compound & space group & case & theory & remark & computed bandgap [eV] & measured \\
\hline
Y₂ScAlO₆ & P4/mmm & at the lattice parameters of La₂ScAlO₆ & DFT-HSE06 & - & 3.72 & - \\
AlBP₂ & P3m1 & biaxial ε_∥ = +2%, (0001) plane & HSE06@PBE & - & 1.44 & - \\
LaLuAl₂O₆ & R32 & - & PBE0 & - & 7.55 & - \\
NdC₃O₆H₃ & R3m & - & DFT-r2SCAN & - & 0.00 & - \\
Al₇P₄As₂Sb & Cm & - & DFT-PBEsol & - & 0.61 & - \\
YSc3GaN5 & Cm & - & DFT-PBE & - & 0.49 & - \\
GeBi₃SbS₇ & P3m1 & biaxial ε_∥ = -3%, (0001) plane & DFT-r2SCAN & - & 0.83 & - \\
Sc₅AlN₆ & C2/m & biaxial ε_∥ = -2%, (001) plane & DFT-PBEsol & doubtful: the gap is so narrow that the bands may be crossed or inverted & 0.02 & - \\
VTiC₂ & R3̄m & - & LAK & - & 0.00 & - \\
Sb₂OS₂ (antimony oxysulfide) & - & 2D sheet, ΔL/L_0 = +4.8% along the in-plane direction orthogonal to a shortest lattice vector, other dimensions clamped & DFT-r2SCAN & - & 2.33 & - \\
HgZn₃S₄ & Pm & at 6 GPa & PBE0@PBE & - & 3.20 & - \\
IrSn₂ & Fm3̄m & - & DFT-r2SCAN & - & 0.00 & band gap 0 eV (a metal, no gap) \\